Computed values

Calculations on H migration by the interstitial mechanism in Al3Sc (space group Pm-3m) (no tunneling) with r2SCAN+rVV10 + harmonic transition-state theory on rescaled r2SCAN geometries and vibrations (remark: not checked against measurements) yield a log10 of the diffusivity in m²/s (100 °C) of -9.1, a log10 of the diffusivity in m²/s (400 °C) of -8.0, a log10 of the diffusivity in m²/s (800 °C) of -7.6, an activation energy of diffusion (Arrhenius slope at 400 °C) of 0.17 eV and a log10 of the diffusion prefactor D0 in m²/s (400 °C) of -6.8. With r2SCAN + harmonic transition-state theory, we obtain for H migration by the interstitial mechanism in TiSi (space group Pnma) (no tunneling, in the slowest direction, along [001]) (remark: not checked against measurements) a log10 of the diffusivity in m²/s (100 °C) of -17.9, a log10 of the diffusivity in m²/s (400 °C) of -12.6, a log10 of the diffusivity in m²/s (800 °C) of -10.1, an activation energy of diffusion (Arrhenius slope at 400 °C) of 0.87 eV and a log10 of the diffusion prefactor D0 in m²/s (400 °C) of -6.0. Calculations on phosphorus interstitial migration in Ru (space group No. 194) (slowest diffusion direction, parallel to the (001) plane) with PBEsol + harmonic transition-state theory on rescaled r2SCAN geometries and vibrations (remark: not checked against measurements; the small cell strains the interstitial, raising its energy; the small cell strains the saddle, raising its energy; most of the impurity would be trapped at vacancies, so a measured diffusivity would be lower) yield a log10 of the diffusivity in m²/s (100 °C) of -20.9, a log10 of the diffusivity in m²/s (400 °C) of -14.3, a log10 of the diffusivity in m²/s (800 °C) of -11.2, an activation energy of diffusion (Arrhenius slope at 400 °C) of 1.10 eV and a log10 of the diffusion prefactor D0 in m²/s (400 °C) of -6.1. Calculations on phosphorus interstitial migration in Rh (space group No. 225) with r2SCAN+rVV10 + harmonic transition-state theory on rescaled r2SCAN geometries and vibrations (remark: not checked against measurements; the small cell strains the saddle, raising its energy; most of the impurity would be trapped at vacancies, so a measured diffusivity would be lower) yield a log10 of the diffusivity in m²/s (100 °C) of -35.4, a log10 of the diffusivity in m²/s (400 °C) of -22.3, a log10 of the diffusivity in m²/s (800 °C) of -16.3, an activation energy of diffusion (Arrhenius slope at 400 °C) of 2.17 eV and a log10 of the diffusion prefactor D0 in m²/s (400 °C) of -6.1. With RPBE + harmonic transition-state theory on rescaled r2SCAN geometries and vibrations, we obtain for hydrogen interstitial migration in palladium silicide (Pd2Si) (space group No. 189) (quantum tunneling not included, direction of highest diffusivity, lying in the (001) plane) (remark: not checked against measurements) a log10 of the diffusivity in m²/s (100 °C) of -9.2, a log10 of the diffusivity in m²/s (400 °C) of -8.2, a log10 of the diffusivity in m²/s (800 °C) of -7.8, an activation energy of diffusion (Arrhenius slope at 400 °C) of 0.16 eV and a log10 of the diffusion prefactor D0 in m²/s (400 °C) of -7.0. With RPBE + harmonic transition-state theory on rescaled r2SCAN geometries and vibrations, we obtain for hydrogen interstitial migration in niobium carbide (NbC) (space group No. 225) (over-barrier hopping only) (remark: not checked against measurements; the barrier differs much at the rougher settings that chose the path; most of the impurity would be trapped at vacancies, so a measured diffusivity would be lower) a log10 of the diffusivity in m²/s (100 °C) of -11.2, a log10 of the diffusivity in m²/s (400 °C) of -9.1, a log10 of the diffusivity in m²/s (800 °C) of -7.9, an activation energy of diffusion (Arrhenius slope at 400 °C) of 0.39 eV and a log10 of the diffusion prefactor D0 in m²/s (400 °C) of -6.2. Calculations on H migration by the interstitial mechanism in V2N (space group P-31m) (no tunneling, in the slowest direction, along [001]) with r2SCAN+rVV10 + harmonic transition-state theory on rescaled r2SCAN geometries and vibrations (remark: not checked against measurements; reaching this path from the most stable site may cost more) yield a log10 of the diffusivity in m²/s (100 °C) of -24.2, a log10 of the diffusivity in m²/s (400 °C) of -16.0, a log10 of the diffusivity in m²/s (800 °C) of -12.2, an activation energy of diffusion (Arrhenius slope at 400 °C) of 1.35 eV and a log10 of the diffusion prefactor D0 in m²/s (400 °C) of -5.9. With PBEsol + harmonic transition-state theory on rescaled r2SCAN geometries and vibrations, we obtain for boron interstitial migration in titanium silicide (TiSi2) (space group No. 70) (a shortest and c longest, fastest direction ∥ [010]) (remark: not checked against measurements) a log10 of the diffusivity in m²/s (100 °C) of -29.7, a log10 of the diffusivity in m²/s (400 °C) of -19.1, a log10 of the diffusivity in m²/s (800 °C) of -14.2, an activation energy of diffusion (Arrhenius slope at 400 °C) of 1.77 eV and a log10 of the diffusion prefactor D0 in m²/s (400 °C) of -5.8. Calculations on a single H atom inserted into amorphous Ni50Zr50 (averaged over cells, tunneling neglected) with r2SCAN + harmonic transition-state theory (remark: this method missed its lab check on diffusion barriers; the glass itself settled at a site, which makes this unsure; for H in metallic glasses such barriers are mostly above the measured ones; a learned potential made the glass; may be off by several orders of magnitude) yield a log10 of the diffusivity in m²/s (25 °C) of -18.6, a log10 of the diffusivity in m²/s (100 °C) of -16.1 and a log10 of the diffusivity in m²/s (400 °C) of -11.8. With r2SCAN+rVV10 + harmonic transition-state theory on rescaled r2SCAN geometries and vibrations, we obtain for B migration by the interstitial mechanism in WSi2 (space group I4/mmm) (in the slowest direction, within the (001) plane) (remark: not checked against measurements; most of the impurity would be trapped at vacancies, so a measured diffusivity would be lower) a log10 of the diffusivity in m²/s (100 °C) of -39.4, a log10 of the diffusivity in m²/s (400 °C) of -24.6, a log10 of the diffusivity in m²/s (800 °C) of -17.7, an activation energy of diffusion (Arrhenius slope at 400 °C) of 2.46 eV and a log10 of the diffusion prefactor D0 in m²/s (400 °C) of -6.2. Calculations on phosphorus interstitial migration in RuAl intermetallic (space group No. 221) with RPBE + harmonic transition-state theory on rescaled r2SCAN geometries and vibrations (remark: not checked against measurements; most of the impurity would be trapped at vacancies, so a measured diffusivity would be lower) yield a log10 of the diffusivity in m²/s (100 °C) of -10.9, a log10 of the diffusivity in m²/s (400 °C) of -8.9, a log10 of the diffusivity in m²/s (800 °C) of -7.9, an activation energy of diffusion (Arrhenius slope at 400 °C) of 0.34 eV and a log10 of the diffusion prefactor D0 in m²/s (400 °C) of -6.4. Calculations on nitrogen interstitial migration in nickel silicide (Ni3Si) (space group No. 221) with r2SCAN+rVV10 + harmonic transition-state theory on rescaled r2SCAN geometries and vibrations (remark: not checked against measurements; reaching this path from the most stable site may cost more) yield a log10 of the diffusivity in m²/s (100 °C) of -21.7, a log10 of the diffusivity in m²/s (400 °C) of -14.5, a log10 of the diffusivity in m²/s (800 °C) of -11.2, an activation energy of diffusion (Arrhenius slope at 400 °C) of 1.20 eV and a log10 of the diffusion prefactor D0 in m²/s (400 °C) of -5.5.